Simulation summary

We ran PET-MAD-S 1.6+D3(BJ) (machine-learned potential) on Pb₂CsFrF₆ (space group No. 225) and found that its Debye temperature ΘD from the average sound velocity is 192.9 K.
We ran HSE06 hybrid DFT on Zr4CN (space group Cmmm) and found that its Debye temperature ΘD from the average sound velocity is 527.4 K.
When RuTi₃ (space group No. 225) is calculated with DFT (PBEsol), the Debye temperature ΘD from the average sound velocity is 347.1 K.
We ran DFT (PBEsol) on ordered In₀.₄Ga₀.₆As₀.₂Sb₀.₈ (space group No. 44) and found that its Debye temperature ΘD from the average sound velocity is 231.7 K.
When InCu₂LaO₄ (space group No. 164) is calculated with DFT (PBEsol), the Debye temperature ΘD from the average sound velocity is 267.7 K.
We ran DFT (PBEsol) on AlGaCu (space group No. 216) and found that its Debye temperature ΘD from the average sound velocity is 384.2 K.
When Cd2Sb2O7 (space group C2/m) is calculated with Hartree-Fock, the Debye temperature ΘD from the average sound velocity is 316.5 K.
When ordered Sr₀.₅Ca₀.₅S (space group No. 166) is calculated with r2SCAN meta-GGA, the Debye temperature ΘD from the average sound velocity is 392.2 K.
We ran DFT (PBEsol) on AuCu₂La (space group No. 123) and found that its Debye temperature ΘD from the average sound velocity is 107.1 K.
When MoTa₂Ti (space group No. 216) is calculated with DFT (PBEsol), the Debye temperature ΘD from the average sound velocity is 266.6 K.
When CuYOSe (space group No. 129) is calculated with DFT (PBEsol), the Debye temperature ΘD from the average sound velocity is 332.9 K.
We ran DFT (PBEsol) on AgY₂F₈ (space group No. 12) and found that its Debye temperature ΘD from the average sound velocity is 337.6 K.
We ran PET-OMAD-S (machine-learned potential) on Pd (space group No. 166) and found that its Debye temperature ΘD from the average sound velocity is 225.1 K. When Pd (Fm-3m) is measured, the Debye temperature is 267 K.
We ran HSE06 hybrid DFT on CuRh₂Ti (space group No. 123) and found that its Debye temperature ΘD from the average sound velocity is 431.9 K.
We ran DFT (PBEsol) on ordered RbLaS₀.₅Se₁.₅ (space group No. 156) and found that its Debye temperature ΘD from the average sound velocity is 215.8 K.
We ran DFT (PBEsol) on PdPtCa₄ (space group No. 12) and found that its Debye temperature ΘD from the average sound velocity is 137.7 K.